Simulation summary

[BEEF-vdW] Rh3Nb2Mg (P4/mmm, #123) (remark: doubtful: it includes the strain energy of another functional's geometry): formation energy = -0.45 eV/atom
[HSE06 hybrid DFT] NaK2I3 (Immm, #71): formation energy = -1.60 eV/atom
[PET-OMat-S (machine-learned potential)] MnK2I3Cl3 (Fmm2, #42): formation energy = -1.26 eV/atom
[MACE-MPA-0 (machine-learned potential)] Al4InSc3N8 (Pm, #6): formation energy = -1.30 eV/atom